DFT results

compound  symmetry  case  method  remark  result
Sn interstitial in hydrogenated amorphous silicon nitride (a-SiN:H, 20 at.% H)  -  q = +3, EF = Eg/2 above the VBM, average of the lowest-energy sites of all cells  PBEsol on r2SCAN geometries  not checked against measurements; the glass is a bond-switching model; charge or spin leaves the guest in some cells; the guest binds to a flaw of the glass in some cells  E_sol (ref. bulk Sn) 5.05 eV; solution energy relative to an isolated Sn atom 1.48 eV
Ge (Fd-3m) with In on 3.12% of the Ge sites (1.4×10²¹ cm⁻³)  -  periodic array of neutral dopants, at the undoped r2SCAN lattice, no spin-orbit coupling, conduction band edge taken at L  DFT-r2SCAN  not checked against measurements  EF depth below EV (undoped host in the RBA, same hole density p) 0.495 eV; g(EF) of the undoped host in the rigid-band model at equal hole concentration 4.8e+21 per eV per cm³
MgO(100) (clean surface)  -  Cl atom (bonded to Ti, and to Mg of the surface; one of 4 alike) of intact adsorbed TiCl4, adsorbed at an areal density of 0.71/nm²  HSE06 ΔSCF on r2SCAN+rVV10 geometries  its lab check passed, but had no case like this; a bond of the surface opens  Cl 2p3/2 binding energy (referenced to the vacuum level of the adsorbate-free surface, calibrated to one measured line) 203.34 eV
HfZrO4  Pc  interstitial H next to interstitial O, polar orthorhombic phase, Hf and Zr in alternate (001) planes, charge -3, atom: O with 3 Zr at 2.06 to 2.83 Å, 1 Hf at 2.08 Å and 5 O at 2.31 to 2.61 Å, part of the defect  r2SCAN ΔSCF  such values missed their lab check  O 1s core-level binding energy shift relative to the average over O sites in the perfect crystal -1.15 eV; initial-state component of the O 1s XPS chemical shift, referenced to the mean of all oxygen sites in the defect-free crystal -1.05 eV; ΔEB(O 1s) due to final-state effects (vs. site-averaged O in the pristine host) -0.10 eV
free pair of neutral cobalt and technetium atoms  -  different orbitals for different spins, lowest state found  scalar-relativistic ωB97M-V  unlike r2SCAN's  N↑ − N↓ at 0.35 Å separation 0.00; N↑ − N↓ at 0.6 Å separation 2; N↑ − N↓ at 1.5 Å separation 0.00; N↑ − N↓ at 1.8 Å separation 6
amorphous Al2O3 with 7.2 OH/nm²  -  reaction O-[C4H12NSi]* + Hf(NMe2)4 → O-Hf(NMe2)3* + [C4H12NSi]NMe2 (Hf(NMe2)4 = tetrakis(dimethylamido)hafnium) at a full inhibitor layer of bis(dimethylamino)dimethylsilane (bound by SiMe2(NMe2)2 + H* → SiC4H12N* + C2H7N; 1.8 per nm²), cell footprint 1.11 nm², gas pressure set to 10 Pa  transition-state theory on ωB97M-V//r2SCAN+rVV10  not checked against measurements; from a constrained structure, not a true saddle; one patch of a glass that a learned potential made; the slab has a lower form; with estimated vibrations  lg(r_net / s⁻¹) per site, competing pathways excluded, T = 150 °C -19.4; lg(r_net / s⁻¹) per site, competing pathways excluded, T = 250 °C -17.0; lg(r_net / s⁻¹) per site, competing pathways excluded, T = 350 °C -15.4
amorphous mixed oxide of indium, gallium and zinc in the atomic proportions 4:1:1  -  O atom (bonded to 2 In and 1 Ga; 3.58 Å from the defect) at an O vacancy (charge +2; the missing O was bonded to 3 In and 1 Ga; nearest metals In at 2.2 Å, In at 2.4 Å, Ga at 2.6 Å, In at 2.8 Å and In at 3.8 Å)  DFT-r2SCAN  such values missed their lab check; a learned potential made the glass  ¹⁷O C_Q 4.95 MHz; asymmetry ηQ of the quadrupole coupling tensor 0.46
Hg substituting for Al at the Σ7 (321)[-111] symmetric tilt grain boundary in fcc Al  -  one Hg atom per 0.30 nm² of boundary, pulled along its normal at 0 K with the lateral lattice held, 52-site bicrystal 4.9 Å across at its narrowest with boundaries 14 Å apart, strain counted from the clean bicrystal's length, tension positive  RPBE  a rearranged structure's, as it has already given way in part  axial stress at an applied strain of 9% 3.8 GPa; axial stress at an applied strain of 12% 4.1 GPa; axial stress at an applied strain of 15% 5.2 GPa; axial stress at an applied strain of 18% 5.2 GPa; axial stress at an applied strain of 18.75% 5.2 GPa; axial stress at an applied strain of 19.5% 4.1 GPa
monoclinic HfO2(010) between TiN(001) electrodes with 3.7 more O per nm²  -  O atom (bonded to 1 Ti at 1.70 Å and 1 Mg at 1.96 Å with an angle of 127°; bonded to the added Mg; 2.0 Å into the monoclinic HfO2(010) from the electrode's outer plane) at Mg on Hf's site (3.2 Å into the monoclinic HfO2(010) from the electrode's outer plane) in a stack  r2SCAN ΔSCF  atoms' shifts narrowly missed their lab check; one small model of the interface  O 1s chemical shift relative to the same atom in the absence of the defect -0.57 eV
H-covered Si0.5Ge0.5(100) surface (2×1, 1 H on each dimer atom)  -  etch step (*Ge)2(*GeH)SiF + HF(g) → (*Ge)(*GeH)SiF2 + *GeH (HF breaking the Si-Ge back bond), Si site with initial bond lengths Si-F 1.61 Å and Si-Ge 2.38, 2.39, 2.45 Å, breaking the 2.39 Å bond, 1.22 nm² cell  transition-state theory on HSE06-D3(BJ)//r2SCAN+rVV10  r2SCAN+rVV10 missed its lab check on barriers; one random arrangement of the alloy  log10 of the forward rate per vacant site (s⁻¹) from the gas at a reactant partial pressure of 1 Torr and 25 °C -18.1; log10 of the forward rate per vacant site (s⁻¹) from the gas at a reactant partial pressure of 1 Torr and 250 °C -9.0; log10 of the forward rate per vacant site (s⁻¹) from the gas at a reactant partial pressure of 1 Torr and 600 °C -4.1; log10 of the elementary-step rate constant in s⁻¹ from the adsorbed state at T = 25 °C -13.6; log10 of the elementary-step rate constant in s⁻¹ from the adsorbed state at T = 250 °C -2.6; log10 of the elementary-step rate constant in s⁻¹ from the adsorbed state at T = 600 °C 3.3
the reaction Hf(N(CH3)2)(NH3)* → Hf(N(CH3)2)* + NH3* on Hf/N-terminated HfN(100)  -  -  optB88-vdW//rev-vdW-DF2  the same calculation in rev-vdW-DF2 missed its lab check; the program warned about an electronic state  intrinsic activation energy of the surface step, from the adsorbed reactant 0.86 eV
gas-phase reaction Al(N(CH3)2)I2 → AlHI2 + CH3NCH2  -  -  transition-state theory on CCSD(T)//PBE0-D3(BJ) with Lindemann falloff  the same calculation in ωB97M-V missed its lab check on main-group rates; the saddle lies below the separated products  log10 k(T, p) in s⁻¹ for T = 300 °C, p = 100 Pa, bath gas N2 -1.9
aqueous oxidation of the Si-C bond of Si(OH)3-CH3 (a cluster model of a low-k organosilicate) by H2O2 with F⁻  -  1 mol dm⁻³ preassociated etchant, 3 further water molecules treated explicitly, oxidation in more than one elementary step  ωB97M-V/C-PCM//B3LYP-D4  this method missed its lab check  reactant-complex free energy at 25 °C, referenced to the free reactants 2.7 kJ mol⁻¹; G(TS1) − G(separated reactants) for Si–O bond formation with H transfer at 25 °C 65.6 kJ mol⁻¹; free energy ΔG of the reaction intermediate referenced to infinitely separated reactants (adduct, 25 °C) 59.9 kJ mol⁻¹; Gibbs free energy of the product complex relative to the separated reactants at 25 °C -330.2 kJ mol⁻¹
W  Im-3m  Pd on W's site at the top of the slip by 1/2[1-11] on (110)  PBEsol on r2SCAN geometries  not checked against measurements; the reference site may not be converged  segregation energy at the site closest to the fault plane (negative = bound) -1.090 eV
gaseous MoOS  -  name: oxosulfidomolybdenum  PBE0-D3(BJ)//ωB97X-D3(BJ)  not checked against measurements  first vertical ionization energy 8.54 eV; adiabatic ionization potential 8.38 eV; VEA 2.09 eV; adiabatic electron affinity (EA_a) 2.37 eV; vertical detachment energy of the anion 2.62 eV
a-HfO2 with 6.7 F/nm²  -  reaction Hf* + 4 F* + 4 CH3OH(g) → Hf vacancy + Hf(OCH3)4(g) + 4 HF(g) at a top Hf atom (originally bonded to 5 F and 1 O), surface area of 1.19 nm² per cell  ωB97M-V//r2SCAN+rVV10  r2SCAN+rVV10 missed its lab check on which materials etch; one patch of a glass that a learned potential made; the surface is metastable, as it has a lower form  energy change of the overall reaction per etched atom 6.27 eV
the reaction SiCl2F* → SiCl2* + F* on Si-terminated MnP-type RhSi(011) (axes b < a < c)  -  -  rev-vdW-DF2  this method missed its lab check  intrinsic activation energy of the surface step, from the adsorbed reactant 0.28 eV
aqueous species Mg(NH2OH)(OH)(H2O)4⁺  -  octahedral, singlet, ligand bound by 1 amine N, protonated at O on N; ligand, in any protonation state: hydroxylamine  B3LYP-D4/C-PCM with 12 explicit outer waters  -  average Mg–N(amino) bond distance 2.251 Å; Mg–O(H) bond length (avg.) 2.039 Å; average Mg–Ow bond distance 2.117 Å; number of H-bonds donated to outer-shell waters 8; number of HOH···solute hydrogen bonds from the outer waters 4
gaseous CFCl3  -  name: trichlorofluoromethane  B2GP-PLYP-D3(BJ)//ωB97X-D3(BJ)  -  first vertical ionization energy 11.57 eV
thermal TiSi ALD on Si-terminated TiSi(210) (b < c < a) using a TiCl4/SiH2Cl2 pulse sequence  -  doses: 10 Pa for 2 s then 100 Pa for 10 s, with 5 s purges  a mean-field microkinetic model on rev-vdW-DF2 (worse than guessing on published processes)  this model missed its lab check; no growth of TiSi; that may be false, as this functional puts deposition too far uphill  net Si gain per ALD cycle at a substrate temperature of 100 °C 0.00 atoms/nm²; net Ti gain per ALD cycle at a substrate temperature of 100 °C 0.00 atoms/nm²; net Si gain per ALD cycle at a substrate temperature of 200 °C 0.00 atoms/nm²; net Ti gain per ALD cycle at a substrate temperature of 200 °C 0.00 atoms/nm²; net Si gain per ALD cycle at a substrate temperature of 300 °C 0.00 atoms/nm²; net Ti gain per ALD cycle at a substrate temperature of 300 °C 0.00 atoms/nm²
methylated amorphous SiO2 (a model of SiOCH), with 2.8 Si-CH3 and 1.4 OH per nm²  -  reaction O-H* + SiPh(OMe)3 → O-SiPh(OMe)2* + MeOH (SiPh(OMe)3 = trimethoxy(phenyl)silane), 1.45 nm² cell, gas at 10 Pa  transition-state theory on HSE06-D3(BJ)//r2SCAN+rVV10  r2SCAN+rVV10 missed its lab check on sticking probabilities; one patch of a glass that a learned potential made; the slab may have a lower form  lg(r_net / s⁻¹) per site, competing pathways excluded, T = 150 °C -6.6; lg(r_net / s⁻¹) per site, competing pathways excluded, T = 250 °C -6.2; lg(r_net / s⁻¹) per site, competing pathways excluded, T = 350 °C -5.9; lg(r_net / s⁻¹) per site, competing pathways excluded, T = 450 °C -5.6
rutile cell of 8 TiO2 formula units with 2 Ti replaced with Er and 1 O atom removed  -  lowest-energy ordering found, stress-free Imm2 structure, ideal rutile setting with a ≤ b, clamped single-domain response at 0 K  r2SCAN+rVV10 with PBEsol's Born charges and ε∞  this method missed its lab check; undoped rutile TiO2 comes out much too soft  average total (electronic + ionic) dielectric constant 34.0; zero-frequency relative permittivity along a 30.2; b-axis static k value 30.2; static dielectric constant along c 41.6
B interstitial solute at the (011) TB in MnP-type NiSi  -  solute coverage of one atom per 0.66 nm²  RPBE  not checked against measurements  free-surface minus interface segregation energy per solute atom (Rice-Wang, negative = embrittling), with the most stable site on either fracture surface -0.77 eV
free pair of neutral fluorine and lutetium atoms  -  lowest-lying state found, measured from the free-atom dissociation limit  scalar-relativistic LDA  not checked against measurements  E_int at R = 1.1 Å 28.51 eV; E_int at R = 1.2 Å 14.17 eV; E_int at R = 1.3 Å 4.922 eV; E_int at R = 1.4 Å -0.979 eV; E_int at R = 1.5 Å -4.626 eV; E_int at R = 1.6 Å -6.759 eV
hcp Ru(0001)/7 C atoms per nm²/hcp Ru(0001) junction  -  lower layer first, close-packed rows parallel  PBEsol + Landauer transport  the same calculation in r2SCAN missed its lab check on sharp joins of pure metals; an idealized interface  specific resistance (resistance × area) 0.500 fΩ m²; mean electron reflection probability 45.8 %; specific Landauer conductance (per unit area) 0.9155 ×10¹⁵ S/m²
free pair of neutral cobalt and palladium atoms  -  b = 0 trajectory on the lowest electronic state found, as a function of relative translational energy  scalar-relativistic LDA  not checked against measurements  r_min at 1000 eV 0.604 Å; r_min at 3000 eV 0.4304 Å
non-crystalline In-Ga oxide of metal composition In:Ga = 1:1  -  O atom (neighbours Ga at 1.81 Å (which has 3 O), Ga at 1.96 Å (5 O), In at 2.19 Å (5 O); 3.11 Å from the defect) at an O vacancy (charge +1; the missing O was bonded to 1 In and 2 Ga; nearest metals Ga at 1.8 Å, Ga at 1.9 Å, In at 2.3 Å, In at 3.5 Å and Ga at 3.6 Å)  LAK on r2SCAN geometries  a learned potential made the glass; this form is never the stable one in HSE06  s-projected atomic spin population (PAW sphere) 0.004 electrons; p-orbital spin population in the atom's PAW sphere 0.050 electrons
an adlayer of CHC on Si-terminated Mo5Si3(110)  -  1.01 nm² cell  optB88-vdW//rev-vdW-DF2  not checked against measurements; the surface itself rearranges  ΔEf per adsorbate at 7.0 nm^-2 vs. CH4(g) and H2(g), mean 3.33 eV; ΔEf per adsorbate at 8.0 nm^-2 vs. CH4(g) and H2(g), mean 3.41 eV; ΔEf per adsorbate at 9.0 nm^-2 vs. CH4(g) and H2(g), mean 3.51 eV; ΔEf per adsorbate at 9.9 nm^-2 vs. CH4(g) and H2(g), mean 3.61 eV; ΔEf per adsorbate at 11.9 nm^-2 vs. CH4(g) and H2(g), mean 3.81 eV
non-crystalline In-Ga oxide of metal composition In:Ga = 1:2  -  Ga atom (with a share of the trapped electrons; neighbours O at 1.87, 1.88 and 1.92 Å; nearest metal In at 2.54 Å; 1.44 Å from the defect) at an O vacancy (charge 0; the missing O was bonded to 1 In and 2 Ga; nearest metals Ga at 1.4 Å, Ga at 2.0 Å, In at 2.1 Å, Ga at 3.4 Å and Ga at 3.4 Å)  LAK on r2SCAN geometries  such values missed their lab check; a learned potential made the glass  quadrupole interaction constant C_Q of the ⁷¹Ga nucleus -17.3 MHz; asymmetry ηQ of the quadrupole coupling tensor 0.82
wurtzite-type AlN  -  coherently strained (0001) film, +3% biaxial, one polarization domain  DFT (LDA)  not checked against measurements  elastic modulus C11 344 GPa; elastic modulus C12 102 GPa; elastic modulus C13 110 GPa; elastic modulus C33 275 GPa; elastic modulus C44 127 GPa
amorphous mixed oxide of indium, gallium and zinc in the atomic proportions 5:1:3  -  O atom (bonded to 2 In and 1 Ga; to 3 In and 1 Ga without the defect; 3.66 Å from the defect) at interstitial H (charge +1; as a hydroxyl; nearest metals Zn at 2.4 Å, In at 2.7 Å, In at 2.9 Å, In at 2.9 Å and In at 2.9 Å)  LAK on r2SCAN geometries  such values missed their lab check; a learned potential made the glass; includes a lasting rearrangement of the glass  ¹⁷O C_Q 3.66 MHz
zircon-type hafnium(IV) silicate  -  V_Si center, charge -3, spin 1/2, about Cs symmetry, nucleus: Hf with 8 O at 1.97 to 2.42 Å, 2.13 Å from the atom with the most spin  r2SCAN on HSE06 geometries  this charge is never the stable one  atomic spin population (Voronoi partitioning) -0.007 electrons